{"compound": "AgCuCdSiSe4", "space_group": "No. 82", "method": "DFT (r2SCAN)", "u_rms,∥c(Si, 298 K) [Å]": 0.101, "rms vibrational amplitude of silicon in a direction perpendicular to c at 298 K [Å]": 0.099, "u_rms,∥c(Se, 298 K) [Å]": 0.117, "rms vibrational amplitude of selenium in a direction perpendicular to c at 298 K [Å]": 0.118}
{"compound": "C2H10N2O12S4Zn3", "space_group": "C2/c", "method": "r²SCAN+rVV10", "square root of the a-axis mean-square displacement of Zn at 298 K [Å]": 0.138, "rms vibrational amplitude of Zn in the b direction at 298 K [Å]": 0.120, "u_rms,∥c(Zn, 298 K) [Å]": 0.131, "square root of the a-axis mean-square displacement of C at 298 K [Å]": 0.135, "rms vibrational amplitude of C in the b direction at 298 K [Å]": 0.126, "u_rms,∥c(C, 298 K) [Å]": 0.123}
{"compound": "NaNiAsO4", "space_group": "R-3", "method": "r²SCAN+U", "u_rms,∥c(O, 298 K) [Å]": 0.119, "rms vibrational amplitude of oxygen in a direction perpendicular to c at 298 K [Å]": 0.145}
{"compound": "RbLiCl2", "space_group": "Cmcm", "method": "r²SCAN+rVV10", "square root of the a-axis mean-square displacement of Cl at 298 K [Å]": 0.150, "rms vibrational amplitude of Cl in the b direction at 298 K [Å]": 0.152, "u_rms,∥c(Cl, 298 K) [Å]": 0.185}
{"compound": "Rb2(H3PO4)(SeO4)", "space_group": "Pc", "method": "DFT (r2SCAN)", "square root of the a-axis mean-square displacement of P at 298 K [Å]": 0.146, "rms vibrational amplitude of P in the b direction at 298 K [Å]": 0.128, "u_rms,∥c(P, 298 K) [Å]": 0.141, "square root of the a-axis mean-square displacement of Se at 298 K [Å]": 0.137, "rms vibrational amplitude of Se in the b direction at 298 K [Å]": 0.120, "u_rms,∥c(Se, 298 K) [Å]": 0.136}
{"compound": "LaCoC2", "space_group": "Cc", "method": "DFT (r2SCAN)", "square root of the a-axis mean-square displacement of C at 298 K [Å]": 0.075, "rms vibrational amplitude of C in the b direction at 298 K [Å]": 0.075, "u_rms,∥c(C, 298 K) [Å]": 0.067}
{"compound": "InSiO3", "space_group": "No. 162", "method": "DFT (r2SCAN)", "u_rms,∥c(In, 298 K) [Å]": 0.062, "rms vibrational amplitude of indium in a direction perpendicular to c at 298 K [Å]": 0.073, "u_rms,∥c(Si, 298 K) [Å]": 0.073, "rms vibrational amplitude of silicon in a direction perpendicular to c at 298 K [Å]": 0.056, "u_rms,∥c(O, 298 K) [Å]": 0.082, "rms vibrational amplitude of oxygen in a direction perpendicular to c at 298 K [Å]": 0.067}
{"compound": "Sc3SbTe2", "space_group": "Immm", "method": "r²SCAN+rVV10", "square root of the a-axis mean-square displacement of Sc at 298 K [Å]": 0.109, "rms vibrational amplitude of Sc in the b direction at 298 K [Å]": 0.109, "u_rms,∥c(Sc, 298 K) [Å]": 0.108, "square root of the a-axis mean-square displacement of Sb at 298 K [Å]": 0.090, "rms vibrational amplitude of Sb in the b direction at 298 K [Å]": 0.090, "u_rms,∥c(Sb, 298 K) [Å]": 0.094}
{"compound": "TlMnF4", "space_group": "No. 15", "method": "r²SCAN+U", "square root of the a-axis mean-square displacement of F at 298 K [Å]": 0.144, "rms vibrational amplitude of F in the b direction at 298 K [Å]": 0.142, "u_rms,∥c(F, 298 K) [Å]": 0.146}
{"compound": "TaS4", "space_group": "C2/c", "method": "r²SCAN+rVV10", "square root of the a-axis mean-square displacement of Ta at 298 K [Å]": 0.102, "rms vibrational amplitude of Ta in the b direction at 298 K [Å]": 0.120, "u_rms,∥c(Ta, 298 K) [Å]": 0.110, "square root of the a-axis mean-square displacement of S at 298 K [Å]": 0.124, "rms vibrational amplitude of S in the b direction at 298 K [Å]": 0.141, "u_rms,∥c(S, 298 K) [Å]": 0.132}
{"compound": "Rb2Ge2S5", "space_group": "No. 15", "method": "r²SCAN+rVV10", "square root of the a-axis mean-square displacement of Rb at 298 K [Å]": 0.187, "rms vibrational amplitude of Rb in the b direction at 298 K [Å]": 0.188, "u_rms,∥c(Rb, 298 K) [Å]": 0.167, "square root of the a-axis mean-square displacement of Ge at 298 K [Å]": 0.135, "rms vibrational amplitude of Ge in the b direction at 298 K [Å]": 0.134, "u_rms,∥c(Ge, 298 K) [Å]": 0.137}
{"compound": "CuPtTeO6", "space_group": "No. 15", "method": "DFT (r2SCAN)", "square root of the a-axis mean-square displacement of Cu at 298 K [Å]": 0.092, "rms vibrational amplitude of Cu in the b direction at 298 K [Å]": 0.069, "u_rms,∥c(Cu, 298 K) [Å]": 0.092, "square root of the a-axis mean-square displacement of Pt at 298 K [Å]": 0.053, "rms vibrational amplitude of Pt in the b direction at 298 K [Å]": 0.054, "u_rms,∥c(Pt, 298 K) [Å]": 0.069}